Simulation summary

(010) Ag$_5$Cu$_4$ surface (Fmmm), 6.1 Å thick film
functional: r2SCAN
remark: doubtful
DOS within ~0.2 eV of E$_F$: 0.372 states/eV per atom

(100) BaAuZn$_2$Si surface (I4mm), 6.6 Å thick film
functional: HSE06
DOS within ~0.2 eV of E$_F$: 0.418 states/eV per atom

ScZrTi2P2 (I4mm)
functional: N12
DOS within ~0.2 eV of E$_F$: 0.774 states/eV per atom

(100) Pu$_2$Pt$_2$In surface (P4/mbm), 3.8 Å thick film
functional: r2SCAN
remark: not the ground state
DOS within ~0.2 eV of E$_F$: 1.143 states/eV per atom
spin polarisation of the electronic states near the Fermi level: 64.37 %
maximum atom-resolved spin moment: 5.358 μ_B